{"formula": "N on O's site in amorphous In-Zn oxide (In:Zn = 1:2)", "case": "at an O site originally bonded to Zn at 1.96 Å, In at 2.22 Å, In at 2.23 Å, In at 2.26 Å", "xc": "DFT-r2SCAN", "remark": "a learned potential made the glass; not checked against measurements, and a related check on crystals missed; one site in one model", "transition level (+/-) above Ev [eV]": 0.23}
{"formula": "hydroxylated hexagonal La2O3(0001), with 10.0 OH per nm²", "case": "reaction SiMe3(NMe2) → SiMe3* + NMe2* (with further changes of bonds; SiMe3(NMe2) = (dimethylamino)trimethylsilane), 1.20 nm² cell", "xc": "r2SCAN+rVV10", "remark": "the slab has a lower form; the surface has many forms, and lower ones may exist", "Si–O separation at the saddle point for the bond that forms [Å]": 1.88, "N–La separation at the saddle point for the bond that forms [Å]": 3.43, "dTS(Si–N) of the bond cleaved in the reaction [Å]": 2.00, "lower bound on the imaginary frequency along the reaction coordinate at the transition state [1/cm]": 48}
{"formula": "gaseous GaF3(py)", "case": "name: trifluoro(pyridine)gallium", "xc": "r2SCAN-D4//ωB97X-D3(BJ)", "remark": "not checked against measurements", "IE_v [eV]": 10.73, "IE_ad (cation made up of loosely associated fragments) [eV]": 10.29, "EA (vertical) [eV]": 0.84, "adiabatic electron affinity Eea [eV]": 1.36, "first VDE of the corresponding monoanion [eV]": 1.66}
{"formula": "GeO⁺ → O⁺ + Ge (gas phase)", "xc": "ωB97M-V//ωB97X-D3(BJ)", "remark": "not checked against measurements; unsure, as CCSD(T) disagrees; an atom's spin-orbit lowering may be too small", "0 K dissociation energy [eV]": 9.71}
{"formula": "TiSi2", "sg": "Fddd", "case": "C54 phase, b < a < c, uniaxial tension along [001], all other stress components relaxed", "xc": "DFT-r2SCAN", "true stress at 1% tensile strain [GPa]": 4.05, "true stress at 2.5% tensile strain [GPa]": 9.44, "true stress at 5% tensile strain [GPa]": 16.3, "true stress at 7.5% tensile strain [GPa]": 21.8}
{"formula": "the reaction COOH* → CO* + OH* on Si-terminated NiSi2(111)", "xc": "RPBE//rev-vdW-DF2", "activation energy from the adsorbed reactant [eV]": 0.74}
{"formula": "argutite (GeO2)", "case": "substitutional F on the O site", "xc": "r2SCAN with HSE06 band edges + a hydrogenic model with r2SCAN's band mass", "remark": "the host's gap may be too narrow; this method missed its lab check", "donor level (+/0) above Ev [eV]": 3.73, "donor ionization energy (+/0) [eV]": 0.02}
{"formula": "gas-phase reaction W(CO)5(py) → W(CO)4(py) + CO", "case": "py: pyridine", "xc": "PBE0-D3(BJ)", "remark": "this method missed its lab check", "bond strength as the dissociation enthalpy at T = 298 K [kJ mol⁻¹]": 184.3, "reaction entropy at a temperature of 298 K and a pressure of 1 bar [J/(mol K)]": 163}
{"formula": "amorphous SiO2 with 4.1 OH per nm²", "case": "reaction [C2H3O2]* + Hf(NMe2)4 → NMe2* + [C2H3O2]Hf(NMe2)3 (Hf(NMe2)4 = tetrakis(dimethylamido)hafnium) at a full inhibitor layer of acetic acid (bound by AcOH + OH* → C2H3O2* + H2O; 3.4 per nm²), 1.45 nm² cell, gas at 10 Pa", "xc": "transition-state theory on r2SCAN+rVV10", "remark": "not checked against measurements; one patch of a glass that a learned potential made; the slab has a lower form; with estimated vibrations", "Arrhenius activation energy for desorption of the gaseous product at 250 °C [eV]": 0.90, "log10 of the pre-exponential of the product desorption step in s⁻¹ at 250 °C": 21.1, "lg(k_des/s⁻¹) for gaseous product desorption, T = 250 °C": 12.4}
{"formula": "dissociative (e,2e) ionization of gas-phase RhCl(CO) to CO⁺ and neutral RhCl", "xc": "PBE0-D3(BJ)//ωB97X-D3(BJ)", "remark": "not checked against measurements; a ground state's spin is unsure", "thermodynamic threshold energy at 0 K [eV]": 16.06}
{"formula": "InP(100)-(2×2), ending in P dimers with one H each", "case": "band of the bend of PH bonded to two In and P (the lower in wavenumber of 2 such; 4 modes per cell), cell covering 1.4 square nanometres", "xc": "r2SCAN+rVV10", "harmonic freq. (intensity-weighted avg.) [1/cm]": 560, "harmonic freq. (deuterated, H → D) [1/cm]": 413}
{"formula": "amorphous Ga2O3", "case": "O atom (bonded to 3 Ga; 3.66 Å from the defect) at interstitial H (charge +1; as a hydroxyl; nearest metals Ga at 2.4 Å, Ga at 2.6 Å, Ga at 2.6 Å, Ga at 3.1 Å and Ga at 3.4 Å)", "xc": "DFT-r2SCAN", "remark": "not checked against measurements; a learned potential made the glass; includes a lasting rearrangement of the glass; without the cell's charged background, about 0.2 eV higher per unit of positive charge; with the core hole its sign may differ", "initial-state O 1s core-level shift (CLS) from the mean O binding energy in the defect-free film [eV]": 0.12, "initial-state O 1s core-level shift (CLS) from the same atom's binding energy in the pristine structure [eV]": 0.15}
{"formula": "AlN", "sg": "P6_3mc", "case": "ordered alloy formed by replacing 1 out of every 4 Al atoms with Ga, wurtzite, charge-neutral Al3GaN4 cell, space group P3m1, Ga occupying entire (0001) planes, (10-10)[-12-10] shear with all other stress components relaxed", "xc": "DFT-r2SCAN", "bond distance r_Al–N (bond with the largest elongation, shear strain 17.5%) [Å]": 1.935, "bond distance r_Al–N (bond with the largest elongation, shear strain 21%) [Å]": 1.941, "bond distance r_Al–N (bond with the largest elongation, shear strain 24.5%) [Å]": 1.946, "bond distance r_Al–N (bond with the largest elongation, shear strain 26.2%) [Å]": 1.947, "bond distance r_Al–N (bond with the largest elongation, shear strain 28%) [Å]": 1.949}
{"formula": "Ta_Ni at the Σ3 (112)[1-10] STGB in CsCl-type NiAl", "case": "Ni-site substitution at the loosest site, GB area per solute 0.80 nm²", "xc": "DFT-r2SCAN", "remark": "not checked against measurements", "solute segregation energy, referenced to a substitutional site in bulk NiAl (negative values favour segregation) [eV]": -0.95}
{"formula": "one H atom on free-standing pristine graphene", "xc": "rev-vdW-DF2 on r2SCAN+rVV10 geometries", "remark": "r2SCAN+rVV10 missed the one such barrier measured; the atom probably desorbs more easily than it passes; partly strain, at r2SCAN+rVV10's lattice constant", "penetration barrier through the sheet from the landing site [eV]": 4.13}
{"formula": "Al2Cu", "sg": "I4/mcm", "case": "sulfur displaced off-center from the aluminum lattice site", "xc": "RPBE", "remark": "not checked against measurements", "formation energy above that of the most favorable S site, at the Cu-rich extreme where the formation energy of a native defect falls to zero [eV]": 0.00, "formation energy above that of the most favorable S site, at the Al-rich extreme where the formation energy of a native defect falls to zero [eV]": 0.23, "defect formation energy relative to the lowest-energy S site, with chemical potentials halfway between their extremes [eV]": 0.04}
{"formula": "reaction Pt(CH3)3(Cp)* → Pt(CH3)2(Cp)* + CH3* on Si-terminated PtSi(011) (axes b < a < c)", "xc": "optB88-vdW//rev-vdW-DF2", "remark": "the same calculation in rev-vdW-DF2 missed its lab check", "activation energy from the adsorbed reactant [eV]": 0.36, "ETS relative to the gas-phase reactant [eV]": -0.55}
{"formula": "the aqueous cleavage of the Si-O bond of Si(OSiH3)2F-OSiH3 (a cluster model of SiO2) by NH3", "case": "3 further explicit waters, etchant at 1 mol/L, associative path", "xc": "ωB97M-V/SMD//B3LYP-D4", "remark": "this method missed its lab check; the vibrations don't confirm a saddle", "electronic energy of the fourth transition state (Si–O bond breaking) with respect to the isolated reactants [kJ mol⁻¹]": -16.5}
{"formula": "an adlayer of CH3O on Si-terminated NbSi2(10-12)", "case": "1.53 nm² cell", "xc": "RPBE//rev-vdW-DF2", "remark": "not checked against measurements; the surface itself rearranges", "coverage-dependent average formation energy per adsorbate, θ = 7.8 nm⁻², relative to CH4, H2O and H2 in the gas phase [eV]": 0.83, "coverage-dependent average formation energy per adsorbate, θ = 8.5 nm⁻², relative to CH4, H2O and H2 in the gas phase [eV]": 0.92, "coverage-dependent average formation energy per adsorbate, θ = 9.1 nm⁻², relative to CH4, H2O and H2 in the gas phase [eV]": 1.05, "coverage-dependent average formation energy per adsorbate, θ = 11.7 nm⁻², relative to CH4, H2O and H2 in the gas phase [eV]": 1.48}
{"formula": "a-In–Ga–Zn–O with cation ratio In:Ga:Zn = 3:1:1", "case": "O atom (bonded to 3 In and 1 Zn at 2.00 to 2.20 Å), melt-quench model no. 3, without defects", "xc": "DFT-r2SCAN", "remark": "such values missed their lab check; a learned potential made the glass", "¹⁷O C_Q [MHz]": 2.24, "EFG asymmetry parameter η": 0.82}
{"formula": "reaction Co(acac)3* → Co(acac)2* + acac* on Co/Si-terminated CoSi(100)", "case": "acac: acetylacetonate", "xc": "rev-vdW-DF2", "remark": "this method puts whole depositions too far uphill", "ΔE_rxn (species adsorbed separately) [eV]": -1.73}
{"formula": "amorphous Ga-Zn mixed oxide with a molar Ga-to-Zn ratio of 2:1", "case": "96 O atoms, melt-quench model no. 1, without defects", "xc": "r2SCAN with semicore states", "remark": "such values missed their lab check; a learned potential made the glass", "average magnitude of the ¹⁷O quadrupole coupling constant C_Q over all O atoms [MHz]": 4.77, "¹⁷O QCC C_Q (mean magnitude over the 78 oxygen atoms coordinated to 3 metal centers) [MHz]": 5.15, "¹⁷O QCC C_Q (mean magnitude over the 17 oxygen atoms coordinated to 4 metal centers) [MHz]": 3.04}
{"formula": "fluorinated m-HfO2(-111) at a coverage of 18.3 F atoms nm⁻²", "case": "surface Hf atom (bonded to 3 O and 4 F, and to O of the adsorbate; 2.1 Å below the adsorbate-free surface's top heavy atom) beside intact adsorbed HCOOH, areal coverage of 0.76 per square nanometer", "xc": "r2SCAN ΔSCF on r2SCAN+rVV10 geometries", "remark": "its lab check passed, but had no case like this; the surface is metastable, as it has a lower form; a bond of the surface opens; less sure for a transition metal in a compound", "EB(Hf 4f7/2) − EB(substrate Hf 4f7/2) [eV]": 1.07, "ΔBE_initial(Hf 4f7/2) vs. substrate peak [eV]": 0.81, "final-state component of the Hf 4f7/2 CLS (referenced to the substrate line) [eV]": 0.26}
{"formula": "I⁻ + SiFCl dissociation channel of isolated SiFClI⁻", "xc": "ωB97M-V//ωB97X-D3(BJ)", "remark": "not checked against measurements", "0 K dissociation energy [eV]": 1.23}
{"formula": "zinc-blende GeSi", "sg": "F-43m", "case": "substitutional Y on the Ge site", "xc": "r2SCAN with HSE06 band edges", "remark": "not converged with the cell's size; such peaks were too low in GaN; this method missed its lab check on levels", "PL band maximum ħω_max for radiative capture of a CBM electron in charge state 0 [eV]": 0.56}
{"formula": "O_i in a-InGaZnO4", "case": "charge state -1, bond lengths O–Zn 1.95 and 2.02 Å, O–Ga 2.09 Å", "xc": "DFT-r2SCAN", "remark": "a learned potential made the glass", "Bader effective charge of that O [e]": -0.91}
{"formula": "Zr-doped SrTiO3 perovskite (1 Zr replacing Ti per 4 f.u.)", "case": "(111) film clamped to the lattice of SrRuO3, space group P1, pseudocubic axes a ≤ b ≤ c, single domain at 0 K and fixed strain", "xc": "r2SCAN+rVV10 with PBEsol's Born charges and ε∞", "remark": "this method missed its lab check; a very soft mode makes the permittivity uncertain normal to the film; functionals disagree over twofold along one direction; for one orientation of the dopants; the cell is polar, so this may be a frozen ferroelectric's response; omits the quantum motion that keeps real SrTiO3 non-polar", "orientationally averaged static dielectric constant": 265, "through-thickness static relative permittivity": 330, "static dielectric constant along a": 459, "b-axis static dielectric constant": 283, "static dielectric constant along c": 52.1}
{"formula": "C", "sg": "Fd-3m", "case": "substitutional Al, charge state +1, 2 unpaired electrons, free-carrier scattering neglected, defect concentration 1 × 10²⁰ cm⁻³", "xc": "r2SCAN + T-matrix and Boltzmann transport", "remark": "this method missed its lab check on dopants that give free carriers; leaves out scattering by the defect's spin or reorientation; rough, as its spin state depends on the k-points; sensitive to a small gap between the defect's levels", "lattice thermal conductivity κL at 300 K for a boundary mean free path of 20 nm [W/mK]": 59.9, "lattice thermal conductivity κL at 300 K for a boundary mean free path of 100 nm [W/mK]": 153, "lattice thermal conductivity κL at 300 K for a boundary mean free path of 1000 nm [W/mK]": 305}
{"formula": "ZrHfO4", "sg": "Pc", "case": "vacancy–C complex (V_O–C_O), polar orthorhombic phase, Hf and Zr in alternate (001) planes, charge +1, spin 1/2, on the O site with 2 Hf and 2 Zr at a mean 2.19 Å and the O site with 2 Hf and 2 Zr at a mean 2.19 Å, about C1 symmetry, nucleus: Hf with 7 O at 2.03 to 2.26 Å, 4.45 Å from the atom with the most spin", "xc": "DFT-HSE06", "remark": "this charge is never the stable one", "N↑ − N↓ in the atom's Voronoi cell [electrons]": 0.006, "spin-up minus spin-down p occupation in the atom's PAW sphere [electrons]": 0.001, "d-orbital spin population in the atom's PAW sphere [electrons]": 0.006}
{"formula": "gas-phase electron-impact dissociative ionization Au(OH) + e⁻ → OH⁺ + Au + 2e⁻", "xc": "CCSD(T)//ωB97X-D3(BJ)", "remark": "not checked against measurements", "thermodynamic threshold energy at 0 K [eV]": 15.30}
{"formula": "Mo_W–H_ad complex in free-standing monolayer 2H-WSe2", "xc": "DFT-HSE06", "remark": "the same atoms are lower as another defect; not checked against measurements", "binding energy for neutral pair from neutral constituents (positive means attraction) [eV]": 0.21}
{"formula": "a-SiC:H with 42 at.% H (modeled as Si40C44H60)", "case": "reaction Si-C + HF → Si-F + H-C of one molecule with one Si-C bond, attack at Si in 4-fold C coordination, breaking a typical 1.89 Å bond to C, which has 2 H and 2 Si nearest neighbors and bond angles of 105°, 107° and 115° with that bond", "xc": "rev-vdW-DF2 on r2SCAN+rVV10 geometries", "remark": "barely checked against measurements; the glass is a bond-switching model; probably about 0.2 eV too low, to judge by coupled cluster on molecules; the highest of 2 saddles; a higher saddle may lie on the way", "energy of the transition state with respect to the separated reactants (free molecule and glass) [eV]": 1.76, "activation energy Ea from the lowest-energy pre-reaction state at the bond [eV]": 2.00}